DFT results

crystal & case & theory & remark & number of contacts per unit area between film Zr and electrode Pt atoms [per nm²] & d$_{min}$(Zr_film–Pt_electrode) [Å] & mean contact distance d(Zr_film–Pt_electrode) [Å] \\
\hline
short-circuited Pt/o-Hf$_{0.5}$Zr$_{0.5}$O$_{2}$/Pt heterostructure (polar Pca2_1 phase, all layers (111)-oriented) & 6 cation planes thick, ordered alloy, fcc Pt strained to fit the film, abrupt single-domain model, polarization counted from cubic fluorite, with 1/2 O removed for each outermost cation at its top interface, polarized away from the top interface, at the interface that the polarization points toward & r²SCAN+rVV10 & not checked against measurements & 15.5 & 2.85 & 3.31 \\
ferroelectric Pca2_1 Hf$_{0.5}$Zr$_{0.5}$O$_{2}$(111) film sandwiched between Ru(0001) electrodes under short-circuit conditions & 6 cation planes thick, ordered alloy, hcp Ru strained to fit the film, abrupt single-domain model, polarization counted from cubic fluorite, with Pt in place of the metal of the electrode's first plane at its top interface, polarized toward the top interface, at the interface that the polarization points toward & r²SCAN+rVV10 & not checked against measurements & 13.3 & 2.98 & 3.30 \\